{"compound": "Cd2ZnSSe2", "space_group": "No. 44", "method": "HISS+SOC", "cell volume per atom [A^3/atom]": 25.2}
{"compound": "CoNi3In4", "space_group": "No. 229", "method": "MACE-MPA-0 (machine-learned potential)", "cell volume per atom [A^3/atom]": 15.5}